amorphous mixed oxide of indium, gallium and zinc in the atomic proportions 1:3:2, O atom (bonded to 1 In, 1 Ga and 1 Zn; to 2 In and 1 Zn without the defect; 2.48 Å from the defect) at interstitial H (charge -1; as H on metal; nearest metals Zn at 1.7 Å, In at 1.8 Å, Ga at 2.8 Å, In at 3.2 Å and Zn at 3.2 Å) by r²SCAN (remark: not checked against measurements; a learned potential made the glass; the structure isn't a minimum in HSE06; usually not the lowest form at this charge; without the cell's charged background, about 0.2 eV higher per unit of positive charge; with the core hole its sign may differ) => initial-state O 1s binding-energy shift (relative to its element's mean in the defect-free film) -0.98 eV, initial-state O 1s binding-energy shift (relative to the same atom without the defect) -0.02 eV
amorphous Ga-Zn-O with Ga:Zn = 1:1, O atom (neighbours Ga at 1.85 Å (which has 4 O), Ga at 1.94 Å (5 O), Ga at 2.01 Å (5 O)), melt-quench model no. 2, without defects by r²SCAN (remark: not checked against measurements; a learned potential made the glass) => initial-state O 1s binding-energy shift (relative to its element's mean in the defect-free film) -0.06 eV
amorphous In-Ga-Zn oxide (In:Ga:Zn = 5:1:6), O atom (bonded to 2 In, 1 Ga and 1 Zn; 3.03 Å from the defect) at an O vacancy holding two H (charge +2; as one H on metal and a hydroxyl; the missing O was bonded to 3 In; nearest metals In at 2.0 Å, In at 2.3 Å, In at 2.6 Å, In at 2.9 Å and In at 3.3 Å) by r²SCAN (remark: not checked against measurements; a learned potential made the glass; without the cell's charged background, about 0.2 eV higher per unit of positive charge; with the core hole its sign may differ) => initial-state O 1s binding-energy shift (relative to its element's mean in the defect-free film) 0.49 eV, initial-state O 1s binding-energy shift (relative to the same atom without the defect) 0.13 eV
amorphous InGaZnO4 of low density (5.53 g/cm³), O atom (bonded to 1 In and 2 Ga; 2.90 Å from the defect) at an O vacancy (charge +2; the missing O was bonded to 2 In and 1 Ga; nearest metals In at 2.2 Å, Ga at 2.3 Å, In at 2.4 Å, In at 3.3 Å and Ga at 3.6 Å) by r²SCAN (remark: not checked against measurements; a learned potential made the glass; without the cell's charged background, about 0.2 eV higher per unit of positive charge; with the core hole its sign may differ) => initial-state O 1s binding-energy shift (relative to its element's mean in the defect-free film) 0.55 eV, initial-state O 1s binding-energy shift (relative to the same atom without the defect) 0.24 eV